Calculated properties

Task: estimate the DFT-r2SCAN result for the tetragonal NbV$_{4}$Mn$_{5}$(110) surface (P4/mmm) (8.1 Å thick layer) (remark: doubtful).
Answer: work function Φ 4.56 eV

Q: What does rev-vdW-DF2 give for a film, in (001) orientation, of MoIrAl (approximately 11 Å in thickness, {10-10}-oriented in the parent hexagonal frame, ruthenium in place of the outermost aluminum)?
A: The work function Φ is 5.17 eV.

Q: What does DFT-r2SCAN give for the cubic MoZn$_{3}$(111) surface (Pm$\bar{3}$m) (4.4 Å thick layer)?
A: The work function Φ is 4.39 eV.

Task: estimate the r2SCAN+rVV10 result for the tetragonal MgSc$_{3}$Ni$_{2}$(110) surface (P4/mmm) (4.4 Å thick layer).
Answer: work function Φ 3.31 eV

Q: What does DFT-PBEsol give for the hexagonal Ca$_{2}$Pd$_{6}$As$_{3}$(10$\bar{1}$0) surface (P$\bar{6}$2m) (6.3 Å thick layer)?
A: The work function Φ is 3.81 eV.

Task: estimate the DFT (LDA) result for the (101) surface of HfTi2Al4 (I4/mmm) (8.3 Å film).
Answer: work function Φ 4.55 eV

Task: estimate the DFT-HSE06 result for the trigonal Zr$_{2}$Pd$_{3}$NiAl$_{2}$(11$\bar{2}$0) surface (P3m1) (6.3 Å thick layer).
Answer: work function Φ 4.28 eV

Task: estimate the DFT-HSE06 result for the hexagonal HfNi$_{3}$Ge$_{2}$(10$\bar{1}$0) surface (P6$_{3}$/mmc) (3.5 Å thick layer).
Answer: work function Φ 4.50 eV

Task: estimate the DFT (LDA) result for the tetragonal SrAg$_{2}$GeSi(100) surface (I4mm) (8.7 Å thick layer).
Answer: work function Φ 4.01 eV

Q: What does optB88-vdW give for a (001) film of VMo11 (about 13 Å thick ({110} on the underlying cubic axes), with W for the outermost Mo)?
A: The work function Φ is 5.11 eV.

Q: What does PBEsol+U+SOC give for a (001) film of ErTiGe (about 8 Å thick, with La for the outermost Er)?
A: The work function Φ is 2.43 eV.

Task: estimate the DFT (LDA) result for the monoclinic Hf$_{2}$NiGe$_{2}$(010) surface (C2/m) (7.8 Å thick layer).
Answer: work function Φ 4.31 eV